DFT (PBEsol) run on SnPb2S2Se (#44), (001)-plane biaxial strain: -3% finished: a = 4.048 Å, lattice constant b = 5.747 Å, unit-cell parameter c = 12.85 Å, volumetric mass density = 7.516 g/cc, ⟨dNN⟩ = 2.873 Å, shortest S–neighbor distance in the first coordination shell = 2.868 Å
DFT (PBE) run on YScO3 (#167), P = 10 GPa finished: a = 5.674 Å, unit-cell parameter c = 14.26 Å, volumetric mass density = 4.557 g/cc, ⟨dNN⟩ = 2.005 Å, shortest O–neighbor distance in the first coordination shell = 1.954 Å, d_max from O to its first coordination shell = 1.954 Å; vs expt.: YScO3 (perovskite, Pnma) at ambient pressure: density 4.931 g/cm³ (from unit-cell volume)
DFT (PBEsol) run on BiSbSeTe2, two-dimensional (2D) nanosheet finished: a = 4.208 Å, lattice constant b = 7.307 Å, ⟨dNN⟩ = 2.972 Å, vertical height h between the lowest and highest atoms = 7.131 Å, shortest Bi–neighbor distance in the first coordination shell = 3.029 Å, d_max from Bi to its first coordination shell = 3.056 Å
DFT (PBEsol) run on GaAlIn2N4 (#156) finished: a = 3.330 Å, unit-cell parameter c = 10.95 Å, volumetric mass density = 6.037 g/cc, ⟨dNN⟩ = 1.973 Å